First-principles data

| crystal | symmetry | system | method | remark | result |
|---|---|---|---|---|---|
| EuLaPo<sub>2</sub> | P4/mmm | shear strain of +0.75% between the [001] and [100] directions | HSEsol | - | net magnetization 1.76 μB/atom |
| SbO2At | Cmcm | -2% biaxial strain in the (001) plane | optB86b-vdW | - | calculated bandgap energy 0.00 eV |
| Mg<sub>3</sub>Cd<sub>2</sub>S<sub>2</sub>Te<sub>3</sub> | R3m | - | DFT (PBEsol) | - | V/N 29.4 Å³/atom |
| TiReSSe3 | P3m1 | - | rVV10 | without LO-TO splitting | top zone-centre optical mode 358 cm^-1 |
| GaInScMg | Pmmm | - | DFT (PBEsol) | - | calculated bandgap energy 0.00 eV |
| NiIr | Pm-3m | - | HSE06 hybrid DFT | doubtful: a missing or small moment may come from starting with too little spin, or none | formation energy per atom 0.23 eV per atom |
| ZrScY | I4mm | - | DFT (PBEsol) | doubtful | electron-phonon resistivity at 300 K 105.9 μΩ-cm |
| MgCsRbCl<sub>4</sub> | I4mm | - | DD-r²SCANH | - | calculated bandgap energy 8.37 eV |